Computed values

ωB97M-V/C-PCM//B3LYP-D4 with no outer waters and a literature proton hydration energy predicts that the dissociation of [Pt(NO₃)(H₂O)₃]⁺ into [Pt(NO₃)(OH)(H₂O)₂] and H⁺ in aqueous solution (ligand, in any protonation state: nitrate) (remark: the same calculation in ωB97M-V/SMD missed its lab check) has an acid dissociation constant (pKa) at 25 °C of -4.7.
ωB97M-V/SMD//B3LYP-D4 predicts that the third intermediate in the aqueous cleavage of the Si-Si bond of Si(SiH3)2F-SiH3 (a cluster model of silicon) by NH2O⁻ (3 further explicit waters, etchant at 1 mol/L, associative path; at this point: with the bond broken and a new group on the center) has a q_IAO(central Si) of 1.12 e and an IAO charge on the leaving Si of -0.28 e.